1. NH2- and H-covered (10-10) face of AlN (one NH2 on each topmost aluminum, one H on each topmost nitrogen), etch step *NH + HI(g) → I (held as an anion, near the surface but with no covalent bond to it) + *NH-H (HI splitting its H-I bond), lateral cell size: 0.93 nm²: RPBE//r2SCAN+rVV10 (remark: not checked against measurements; other bonds change too) E(product) − E(separated reactants) -1.02 eV
2. β-ZrF4(-111) slab, ligand transfer F* + HCOOH → HCOO* + HF, which hands HCOO to a top Zr atom (originally bonded to 6 F), in-plane supercell area: 1.80 nm2: HSE06-D3(BJ)//r2SCAN+rVV10 (remark: not checked against measurements; the product has a lower form) energy change of reaction, separated reactants to products after desorption 0.57 eV, desorption energy of the product molecule 0.22 eV
3. bare zinc-blende ZnS(110), etch step *SH + *SH → *S + H2S(g) (H2S forming from SH and a neighbouring SH; once the site has reacted with 2 HBr), in-plane supercell area: 1.22 nm2: HSE06-D3(BJ)//r2SCAN+rVV10 (remark: not checked against measurements; the initial surface may have a lower form) energy of reaction with the products at infinite separation 1.17 eV, reaction energy with the products still adsorbed 0.11 eV
4. Mo(110), with half a layer of O in threefold hollows (2×1), etch step *Mo + *OH + HCl(g) → *Mo-Cl + H2O(g) (HCl turning OH into H2O; once the site has reacted with 1 HCl), 1.12 nm² cell: r2SCAN+rVV10 (remark: not checked against measurements; other bonds change too) minimum ΔE_rxn over the sites sampled (separated reactants → separated products) -0.45 eV
5. amorphous phase of TiO2, reaction Ti-O + H2S → Ti-SH + H-O of one molecule with one Ti-O bond, scission of a representative 2.17 Å bond, with 6 O around the attacked titanium and 3 Ti around the leaving oxygen, whose other bonds lie 102° and 112° from it: r2SCAN on r2SCAN+rVV10 geometries (remark: the same calculation in r2SCAN+rVV10 missed its lab check on reaction energies; a learned potential made the glass; other bonds change too; the search is unsure in glasses with a metal; the attacked bond doesn't fully break; includes a lasting rearrangement of the glass) E(product) − E(empty glass) − E(free molecule) 2.46 eV
6. reaction Hacac* → acac* + H* on Ni/Si-terminated NiSi(010) (axes b < a < c), Hacac: acetylacetone (enol), acac: acetylacetonate: rev-vdW-DF2 (remark: not checked against measurements) ΔrE for separately adsorbed species -0.96 eV
7. CH2CNCCH2(a) → CH2CNCCH(a) + H(a) on CoSi2(110)-Co/Si: RPBE//rev-vdW-DF2 (remark: not checked against measurements) ΔrE for separately adsorbed species 0.66 eV
8. LaF3(0001), ligand transfer F* + SiF2Cl2 → Cl* + SiF3Cl, which hands Cl to a top La atom (originally bonded to 9 F), in-plane supercell area: 1.33 nm2: rev-vdW-DF2//r2SCAN+rVV10 (remark: not checked against measurements; other bonds change too) energy change from the most tightly bound state found to the separated products 0.58 eV
9. bond scission SiH3Cl* → SiH2Cl* + H* on Ru/Si-terminated CsCl-structure RuSi(110) bearing 2.1 coadsorbed trimethylenemethane per nm², 0.97 nm² cell, tmm: trimethylenemethane: RPBE//rev-vdW-DF2 (remark: not checked against measurements; it may split as it lands) ΔrE for separately adsorbed species -0.15 eV
10. otherwise clean InN(11-20) surface, reaction OH* → O* + H* (decomposition of an adsorbed fragment; the group's H moves to a surface N atom that is three or more bonds from its site, and its O atom bonds to a surface In atom that is two bonds from its site) at two bonded surface atoms (In-OH and N-H), 1.40 nm² simulation cell: rev-vdW-DF2//r2SCAN+rVV10 (remark: not checked against measurements; the reference surface relaxed to a lower form) energy of reaction 0.48 eV
11. reaction MoH* → Mo* + H* on Mo/Si-terminated tetragonal MoSi2(110): optB88-vdW//rev-vdW-DF2 (remark: this method puts whole depositions too far uphill) ΔrE for separately adsorbed species 0.28 eV
12. process Hf(NH2)Br4(a) → Hf(HBr)(NH)Br3(a) at the Hf/N-terminated HfN(100) surface: rev-vdW-DF2 (remark: this method puts whole depositions too far uphill) ΔrE for separately adsorbed species 1.69 eV